Simulation summary

Crystal, Case, Theory, Remark, "Initial-state E_B(defective) − E_B(pristine) for La 3d, averaged over 4 atoms 3.1 Å from the defect center [eV]", La 3d E_B(defective) − E_B(pristine) in the initial-state picture for an atom 4.2 Å from the defect centre [eV], La 3d E_B(defective) − E_B(pristine) in the initial-state picture for an atom 5.1 Å from the defect centre [eV]
hexagonal La2O3, "V(O)–Y(La) pair, net charge 0, on the oxygen lattice site with 6 O–La bonds of 2.73 Å", r2SCAN, "such values missed their lab check, which had only other elements", -0.12, -0.12, 0.04